Simulation summary

4H-SiC, Ti(C), polytype 4H, h site, charge q = +2, relaxed off-site into a configuration resembling Ti_i–V_C, free-carrier scattering omitted, defect density 1e20/cm³ by PBEsol (partly with r2SCAN force constants) + T-matrix and Boltzmann transport (remark: the same calculation in r2SCAN missed its lab check on dopants that give free carriers; the defect's scattering is probably a little low; from a small supercell, whose images affect the defect strongly) -> mean phonon-defect scattering rate τ⁻¹ at a frequency of 2 THz 0.76 ns⁻¹, mean phonon-defect scattering rate τ⁻¹ at a frequency of 3 THz 5.8 ns⁻¹, mean phonon-defect scattering rate τ⁻¹ at a frequency of 4 THz 63 ns⁻¹, mean phonon-defect scattering rate τ⁻¹ at a frequency of 6 THz 140 ns⁻¹, mean phonon-defect scattering rate τ⁻¹ at a frequency of 8 THz 220 ns⁻¹, mean phonon-defect scattering rate τ⁻¹ at a frequency of 12 THz 210 ns⁻¹
ZnInGaO4 (R3m), Se on O's site, ordered model, (1 Ga + 3 Zn)-coordinated O site, neutral, 1e20 defects/cm³ by r2SCAN + T-matrix and Boltzmann transport (remark: this method missed its lab check; the real, disordered material conducts heat much less well) -> mean phonon-defect scattering rate τ⁻¹ at a frequency of 0.5 THz 0.013 ns⁻¹, mean phonon-defect scattering rate τ⁻¹ at a frequency of 1 THz 0.30 ns⁻¹, mean phonon-defect scattering rate τ⁻¹ at a frequency of 1.5 THz 3.5 ns⁻¹, mean phonon-defect scattering rate τ⁻¹ at a frequency of 2 THz 81 ns⁻¹, mean phonon-defect scattering rate τ⁻¹ at a frequency of 3 THz 64 ns⁻¹, mean phonon-defect scattering rate τ⁻¹ at a frequency of 4 THz 69 ns⁻¹
zinc-blende InP (F4̄3m), V_In, -3 charge state, 1 × 10²⁰ defects per cm³, excluding phonon scattering by free carriers by r2SCAN + T-matrix and Boltzmann transport (remark: this method missed its lab check on dopants that give free carriers; the defect's scattering is probably a little low; the change in the bonds probably reaches beyond the atoms calculated; a lower structure may have been missed; this charge state may not be the stable one) -> mean phonon-defect scattering rate τ⁻¹ at a frequency of 0.5 THz 0.31 ns⁻¹, mean phonon-defect scattering rate τ⁻¹ at a frequency of 1 THz 7.1 ns⁻¹, mean phonon-defect scattering rate τ⁻¹ at a frequency of 1.5 THz 45 ns⁻¹, mean phonon-defect scattering rate τ⁻¹ at a frequency of 2 THz 71 ns⁻¹, mean phonon-defect scattering rate τ⁻¹ at a frequency of 3 THz 180 ns⁻¹
C (Fd3̄m), V_C, +2 charge state, 1 × 10²⁰ defects per cm³, excluding phonon scattering by free carriers by HSE06 (partly with r2SCAN force constants) + T-matrix and Boltzmann transport (remark: the same calculation in r2SCAN missed its lab check on dopants that give free carriers; from a small supercell, whose images affect the defect strongly; a lower structure may have been missed; this charge state may not be the stable one) -> mean phonon-defect scattering rate τ⁻¹ at a frequency of 4 THz 0.66 ns⁻¹, mean phonon-defect scattering rate τ⁻¹ at a frequency of 6 THz 3.7 ns⁻¹, mean phonon-defect scattering rate τ⁻¹ at a frequency of 8 THz 14 ns⁻¹, mean phonon-defect scattering rate τ⁻¹ at a frequency of 12 THz 120 ns⁻¹, mean phonon-defect scattering rate τ⁻¹ at a frequency of 16 THz 230 ns⁻¹, mean phonon-defect scattering rate τ⁻¹ at a frequency of 24 THz 140 ns⁻¹
wurtzite GaN (P6₃mc), S(N), +1 charge state, 1 × 10²⁰ defects per cm³, excluding phonon scattering by free carriers by r2SCAN + T-matrix and Boltzmann transport (remark: this method missed its lab check on dopants that give free carriers; the defect's scattering is probably a little low) -> mean phonon-defect scattering rate τ⁻¹ at a frequency of 1 THz 0.019 ns⁻¹, mean phonon-defect scattering rate τ⁻¹ at a frequency of 1.5 THz 0.12 ns⁻¹, mean phonon-defect scattering rate τ⁻¹ at a frequency of 2 THz 0.49 ns⁻¹, mean phonon-defect scattering rate τ⁻¹ at a frequency of 3 THz 6.6 ns⁻¹, mean phonon-defect scattering rate τ⁻¹ at a frequency of 4 THz 76 ns⁻¹, mean phonon-defect scattering rate τ⁻¹ at a frequency of 6 THz 39 ns⁻¹
wurtzite ZnO (P63mc), Mo on Zn's site, charge +4, no free-carrier scattering, 1e20 defects/cm³ by PBEsol (partly with r2SCAN force constants) + T-matrix and Boltzmann transport (remark: the same calculation in r2SCAN missed its lab check on dopants that give free carriers; the defect's scattering is probably a little low; the change in the bonds probably reaches beyond the atoms calculated; the longest shear waves are probably too slow; rough, as a distortion around the defect is nearly unstable) -> mean phonon-defect scattering rate τ⁻¹ at a frequency of 0.5 THz 0.63 ns⁻¹, mean phonon-defect scattering rate τ⁻¹ at a frequency of 1 THz 7.2 ns⁻¹
cubic AlAs, Li(Al), -2 charge state, 1 × 10²⁰ defects per cm³, excluding phonon scattering by free carriers by r2SCAN + T-matrix and Boltzmann transport (remark: this method missed its lab check on dopants that give free carriers; the defect's scattering is probably a little low; the change in the bonds probably reaches beyond the atoms calculated) -> mean phonon-defect scattering rate τ⁻¹ at a frequency of 0.5 THz 0.023 ns⁻¹, mean phonon-defect scattering rate τ⁻¹ at a frequency of 1 THz 0.41 ns⁻¹, mean phonon-defect scattering rate τ⁻¹ at a frequency of 1.5 THz 2.8 ns⁻¹, mean phonon-defect scattering rate τ⁻¹ at a frequency of 2 THz 18 ns⁻¹, mean phonon-defect scattering rate τ⁻¹ at a frequency of 3 THz 75 ns⁻¹, mean phonon-defect scattering rate τ⁻¹ at a frequency of 4 THz 61 ns⁻¹
corundum (Al₂O₃), As(O), charge state +5, off-site As (interstitial–vacancy-like), free-carrier scattering neglected, defect concentration 1×10²⁰ cm⁻³ by PBEsol (partly with r2SCAN force constants) + T-matrix and Boltzmann transport (remark: the same calculation in r2SCAN missed its lab check on dopants that give free carriers; the defect's scattering is probably a little low; rough, as an atom is too loosely held to be harmonic) -> mean phonon-defect scattering rate τ⁻¹ at a frequency of 2 THz 12 ns⁻¹, mean phonon-defect scattering rate τ⁻¹ at a frequency of 3 THz 290 ns⁻¹, mean phonon-defect scattering rate τ⁻¹ at a frequency of 4 THz 220 ns⁻¹, mean phonon-defect scattering rate τ⁻¹ at a frequency of 6 THz 360 ns⁻¹, mean phonon-defect scattering rate τ⁻¹ at a frequency of 8 THz 330 ns⁻¹, mean phonon-defect scattering rate τ⁻¹ at a frequency of 12 THz 320 ns⁻¹
zinc-blende InAs (F4̄3m), F(As), 1×10²⁰ cm⁻³ neutral defects, fluorine relaxed off-site into a vacancy–interstitial-like configuration by r2SCAN + T-matrix and Boltzmann transport (remark: this method missed its lab check; the host's gap nearly or wholly closes in this functional; rough, as a distortion around the defect is nearly unstable) -> mean phonon-defect scattering rate τ⁻¹ at a frequency of 0.5 THz 0.67 ns⁻¹, mean phonon-defect scattering rate τ⁻¹ at a frequency of 1 THz 45 ns⁻¹, mean phonon-defect scattering rate τ⁻¹ at a frequency of 1.5 THz 54 ns⁻¹, mean phonon-defect scattering rate τ⁻¹ at a frequency of 2 THz 75 ns⁻¹
β-Si₃N₄, Ge(Si), charge state -2, off-site Ge (interstitial–vacancy-like), free-carrier scattering neglected, defect concentration 1×10²⁰ cm⁻³ by PBEsol (partly with r2SCAN force constants) + T-matrix and Boltzmann transport (remark: the same calculation in r2SCAN missed its lab check on dopants that give free carriers; the defect's scattering is probably a little low; this method makes the pure crystal's conductivity far too high) -> mean phonon-defect scattering rate τ⁻¹ at a frequency of 2 THz 1.6 ns⁻¹, mean phonon-defect scattering rate τ⁻¹ at a frequency of 3 THz 17 ns⁻¹, mean phonon-defect scattering rate τ⁻¹ at a frequency of 4 THz 230 ns⁻¹, mean phonon-defect scattering rate τ⁻¹ at a frequency of 6 THz 150 ns⁻¹, mean phonon-defect scattering rate τ⁻¹ at a frequency of 8 THz 190 ns⁻¹, mean phonon-defect scattering rate τ⁻¹ at a frequency of 12 THz 150 ns⁻¹
diamond cubic Si, Te(Si), +2 charge state, 1 × 10²⁰ defects per cm³, excluding phonon scattering by free carriers by r2SCAN + T-matrix and Boltzmann transport (remark: this method missed its lab check on dopants that give free carriers) -> mean phonon-defect scattering rate τ⁻¹ at a frequency of 1 THz 0.44 ns⁻¹, mean phonon-defect scattering rate τ⁻¹ at a frequency of 1.5 THz 3.3 ns⁻¹, mean phonon-defect scattering rate τ⁻¹ at a frequency of 2 THz 23 ns⁻¹, mean phonon-defect scattering rate τ⁻¹ at a frequency of 3 THz 270 ns⁻¹, mean phonon-defect scattering rate τ⁻¹ at a frequency of 4 THz 92 ns⁻¹, mean phonon-defect scattering rate τ⁻¹ at a frequency of 6 THz 81 ns⁻¹
alpha-Ga₂O₃, Si(Ga), +1 charge state, 1 × 10²⁰ defects per cm³, excluding phonon scattering by free carriers by HSE06 (partly with r2SCAN force constants) + T-matrix and Boltzmann transport (remark: the same calculation in r2SCAN missed its lab check on dopants that give free carriers; the defect's scattering is probably a little low) -> mean phonon-defect scattering rate τ⁻¹ at a frequency of 1.5 THz 0.52 ns⁻¹, mean phonon-defect scattering rate τ⁻¹ at a frequency of 2 THz 2.4 ns⁻¹, mean phonon-defect scattering rate τ⁻¹ at a frequency of 3 THz 30 ns⁻¹, mean phonon-defect scattering rate τ⁻¹ at a frequency of 4 THz 53 ns⁻¹, mean phonon-defect scattering rate τ⁻¹ at a frequency of 6 THz 56 ns⁻¹, mean phonon-defect scattering rate τ⁻¹ at a frequency of 8 THz 84 ns⁻¹